formula, symmetry, functional, formation energy [eV per atom]
monoclinic PtPdGeSi, #11, PBE, -0.6